DFT results

## SrFeTi(PO4)3 (space group R3c)
r²SCAN+U results
elastic constant (C11): 180 GPa
elastic constant (C12): 78.2 GPa
elastic constant (C13): 95.7 GPa
elastic constant (C33): 220 GPa
elastic constant (C44): 53.2 GPa
elastic constant (C14): -13.8 GPa

## Ba₂LuCrO₆ (space group Fm3̄m)
r²SCAN+U results
magnetisation: 0.086 T

## Ra₂Mn(OH)₆ (space group P2₁/c)
r²SCAN+U results
volume: 11.6 Å³ per atom

## C₁₀H₁₂N₂O₁₀S₂Zn (space group P2₁/c)
r²SCAN+rVV10 results
mean Bader basin volume (N): 14.9 Å³
mean Bader basin volume (H): 3.8 Å³
mean Bader basin volume (Zn): 8.7 Å³
mean Bader basin volume (C): 9.6 Å³
mean Bader basin volume (O): 16.5 Å³
mean Bader basin volume (S): 5.0 Å³

## InGaCl₃ (space group P2₁/c)
r²SCAN+rVV10 results
mean Bader charge (In): 0.82 e
mean Bader charge (Ga): 1.13 e
mean Bader charge (Cl): -0.65 e

## ZrPt₅Cu₂ (space group I4/mmm)
DFT (r2SCAN) results
states at Fermi level with spin-orbit coupling: 0.40 per eV per atom
cohesive energy with spin-orbit coupling: 5.50 eV/atom

## Y₅Zr (space group Cm)
DFT (r2SCAN) results
electrons per atom (filled shells, Y 4d): 2.1
band centre from the Fermi level (filled shells, Y 4d): -1.09 eV
electrons per atom (filled shells, Zr 4d): 3.0
band centre from the Fermi level (filled shells, Zr 4d): -1.01 eV

## BaSr₂In₂Sb₄ (space group C2/m)
r²SCAN+rVV10 results
energy of formation: -0.85 eV per atom

## PaTiO4Cl (space group C2/m)
DFT (r2SCAN) results
electron density of states mass: 3.7 m_e
effective density of conduction states at 300 K: 1.8e+20 per cm³
distance to the next conduction band: 0.04 eV
hole mass: 2.1 m_e
hole density of states mass: 6.4 m_e
effective density of valence states at 300 K: 4.1e+20 per cm³

## Zr₃Rh₂Au (space group P4/mmm)
DFT (r2SCAN) results
states at Fermi level with spin-orbit coupling: 0.88 per eV per atom

## 1T-VS₂ (space group P3̄m1)
r²SCAN+rVV10 results
plasma frequency: 0.60 eV
rms Fermi velocity: 1.78 ×10⁵ m/s
resistivity times mean free path: 335 ×10⁻¹⁶ Ω m²
lowest plasma frequency: 0.30 eV
highest plasma frequency: 0.70 eV
resistivity times mean free path along best axis: 253 ×10⁻¹⁶ Ω m²

## K₆Si₂OS₆ (space group P2₁/c)
r²SCAN+rVV10 results
energy above hull: 0.0 meV/atom
cohesive energy: 3.99 eV/atom
density: 2.14 g/cm³

## CsCaBi (space group P4/nmm)
hybrid DFT (HSE06) results
calculated least direct gap: 1.81 eV
calculated band gap with spin-orbit coupling: 1.24 eV
calculated least direct gap with spin-orbit coupling: 1.35 eV

## La4Te7 (space group P-42m)
r²SCAN+rVV10 results
states at Fermi level with spin-orbit coupling: 0.15 per eV per atom

## ZrRh₇ (space group Fm3̄m)
DFT (r2SCAN) results
shear modulus: 136 GPa
Young's modulus: 347 GPa
Poisson ratio: 0.27
density: 11.7 g/cm³
hydrostatic bulk modulus: 252 GPa
universal anisotropy index: 0.41

## Ca₂UN₃ (space group Immm)
DFT (r2SCAN) results
sizes of spin moments (with spin-orbit coupling, U): 0.86 μB

## NbNiAl (space group Imma)
DFT (r2SCAN) results
remark: metallic, and in good metals electrons carry most of the heat
bulk over shear modulus: 1.56
longitudinal sound speed: 7.03 km/s
transverse sound speed: 4.14 km/s
mean sound speed: 4.58 km/s
Debye temperature: 566 K
minimum lattice thermal conductivity: 1.5 W/(m K)

## CuFe(PO₄)₂ (space group R3)
r²SCAN+U results
effective density of valence states at 300 K: 3.3e+20 per cm³
distance to the next valence band of its spin: 0.01 eV
distance to the valence top of the other spin: 0.01 eV

## VGe₂ (space group P6₂22)
DFT (r2SCAN) results
states at the Fermi level: 0.38 per eV per atom

## LiAgTc₂O₈ (space group P3̄m1)
hybrid DFT (HSE06) results
calculated band gap: 3.56 eV

## EuPdZn (space group Pnma)
DFT (r2SCAN) results
site moments (Eu): 6.79 μB
site moments (Pd): -0.03 μB

## CaGeS2 (space group Pmn21)
DFT (r2SCAN) results
electron density of states mass: 2.0 m_e
effective density of conduction states at 300 K: 7.1e+19 per cm³
distance to the next conduction band: 0.00 eV
hole mass: 0.47 m_e
hole density of states mass: 1.4 m_e
effective density of valence states at 300 K: 4.4e+19 per cm³

## Ba6SrCa2 (space group Fmmm)
DFT (r2SCAN) results
plasma frequency: 1.74 eV
rms Fermi velocity: 3.09 ×10⁵ m/s
resistivity times mean free path: 53.6 ×10⁻¹⁶ Ω m²
lowest plasma frequency: 1.50 eV
highest plasma frequency: 2.12 eV
resistivity times mean free path along best axis: 36.9 ×10⁻¹⁶ Ω m²

## ScNbB₃ (space group Cmcm)
DFT (r2SCAN) results
shear modulus: 211 GPa
Young's modulus: 485 GPa
Poisson ratio: 0.15
density: 5.38 g/cm³
hydrostatic bulk modulus: 230 GPa
universal anisotropy index: 0.08